Formula; Space group; System; Theory; Result
AgAu2GeSe4; I222; -; r²SCAN+rVV10; "Ag 4d partial density of states at the Fermi level per eV per Ag atom 0.62; Au 5d partial density of states at the Fermi level per eV per Au atom 0.39; Ge 4s partial density of states at the Fermi level per eV per Ge atom 0.008; Ge 4p partial density of states at the Fermi level per eV per Ge atom 0.052; Se 4p partial density of states at the Fermi level per eV per Se atom 0.88"
RaIn2Po4; I422; -; r²SCAN+rVV10; volume per atom 41.2 Å3/atom
Ca2MgPt2; Immm; -; r²SCAN; "dip position in the reflection spectrum 500 nm; R_min at the reflectivity dip 33 %"
Cu3Al; Pmmm; -; r²SCAN; "C44 108 GPa; C55 66.4 GPa; C66 114 GPa"
Rb2AgInBr6; P2_1/c; -; r²SCAN+rVV10; "closest In–Br contact distance 2.69 Å; closest Ag–Br contact distance 2.80 Å; closest Rb–Br contact distance 3.41 Å"
SrRu(PO4)2; C2/m; -; r²SCAN; splitting between the top valence band and the next same-spin band 0.52 eV
Sb2Se; P2_1/m; -; HSE06; theoretical Eg^SOC 0.00 eV
Gd2Cu2In; P4/mbm; -; r²SCAN; "In 5s orbital occupancy per atom 1.2; In 5s-band center vs. EF (occupied states) -5.68 eV; In 5p orbital occupancy per atom 2.5; In 5p-band center vs. EF (occupied states) -1.99 eV"
La4RuZn; F-43m; -; r²SCAN; number of interstitial electrons per formula unit 0.03
Sr3Cu2Cd2Sb4; P-3m1; 121Sb Mössbauer spectrum; r²SCAN+rVV10; average isomer shift relative to InSb 1.46 mm/s
Co2MoGa; P4/mmm; -; r²SCAN; "average Bader volume of Co 12.1 Å^3; average Bader volume of Mo 14.1 Å^3; average Bader volume of Ga 11.9 Å^3"
MnCr2NbO8; Cmmm; -; r²SCAN+U shifted to the HSE06 gap; "theoretical absorption onset relative to the band gap 0.01 eV; photon energy at which the direct absorption coefficient reaches 10 μm⁻¹ 0.97 eV; α at 589 nm (direct transitions only) 3.8 per μm; theoretical maximum power conversion efficiency of a 0.5 μm thick solar cell from direct absorption 30.9 %"
Mg2Pd6Pt; P4_2/mnm; -; r²SCAN; "volume dependence of the magnetic moment, ∂ln m/∂ln V 1.05; hydrostatic bulk modulus 155 GPa"
CuInMo2O8; C2/c; -; r²SCAN; "m*_DOS (electrons) 3.6 m_0; effective DOS Nc (T = 300 K) 1.7e+20 cm⁻³; CB1–CB2 separation 0.28 eV; effective mass (holes) 2.9 m_0; hole DOS effective mass 5.4 m_0; valence-band effective DOS at room temperature 3.2e+20 cm⁻³"
Mg3Zr4; P6_3/m; -; r²SCAN; "closest Mg–Zr contact distance 3.11 Å; first-neighbor distance r(Zr–Zr) 3.11 Å"
Hf3TiO8; P-1; -; HSE06; theoretical bandgap energy 4.59 eV
KRh2SbAs; I4mm; -; r²SCAN; "imaginary part of the interband dielectric function at 0.5 eV 9.5; imaginary part of the interband dielectric function at 0.75 eV 9.8; imaginary part of the interband dielectric function at 1 eV 8.7; imaginary part of the interband dielectric function at 1.25 eV 10; imaginary part of the interband dielectric function at 1.5 eV 8.7; imaginary part of the interband dielectric function at 2 eV 12"
CrNi4Ru; C2/m; -; r²SCAN; net spin moment 0.00 μB/atom
C10H10Cd2N4O10; P2_1/c; -; r²SCAN+rVV10; "average Bader volume of Cd 15.5 Å^3; average Bader volume of C 7.3 Å^3; average Bader volume of O 16.2 Å^3; average Bader volume of N 13.1 Å^3; average Bader volume of H 3.3 Å^3"
Ca2Te2O7; Cm; -; r²SCAN; average electron effective mass 1.40 m_0
TiMo5; C2/m; -; r²SCAN; C46 -19.6 GPa
HfTe; I41md; -; r²SCAN; "imaginary part of the interband dielectric function at 0.5 eV 15; imaginary part of the interband dielectric function at 0.75 eV 22; imaginary part of the interband dielectric function at 1 eV 32; imaginary part of the interband dielectric function at 1.25 eV 32; imaginary part of the interband dielectric function at 1.5 eV 20; imaginary part of the interband dielectric function at 2 eV 17"
BaRhCu2; R3m; -; r²SCAN; DOS at EF 0.45 per eV per atom
Sr4CuFe3O12; Im-3m; -; r²SCAN+U; "closest Fe–O contact distance 1.87 Å; closest Cu–O contact distance 1.96 Å; closest Sr–O contact distance 2.71 Å"
CsAgMoBr6; C2; -; r²SCAN+U+rVV10; volume per atom 36.8 Å3/atom
K4P4O12·2H2O; P-1; -; r²SCAN; bulk elastic modulus 26 GPa
MnFe14Al; Cmmm; -; r²SCAN; "μ0M 2.40 T; spin polarization of the density of states at the Fermi level -53 %"
C6H8CuIN2; P2_1/c; -; r²SCAN; electronic band gap at the r2SCAN level without SOC 0.90 eV
C17H15CuNO4; P-1; -; r²SCAN+rVV10 shifted to the HSE06 gap; "photon energy at which the direct absorption coefficient reaches 1 μm⁻¹ 3.77 eV; theoretical absorption onset relative to the band gap 0.43 eV; photon energy at which the direct absorption coefficient reaches 10 μm⁻¹ 4.47 eV; α at 589 nm (direct transitions only) 0.00 per μm; theoretical maximum power conversion efficiency of a 0.5 μm thick solar cell from direct absorption 0.3 %"
K2NaLiO2; Ibam; -; r²SCAN; "energy above the ground-state hull 32 meV atom⁻¹; cohesive energy 3.06 eV/atom; mass density 2.66 g/cm³"
RbKFe2Br8; P-1; -; HSE06; theoretical minimum direct band gap 3.05 eV
La3LuZr4O14; R-3m; -; r²SCAN; VB1–VB2 splitting 0.00 eV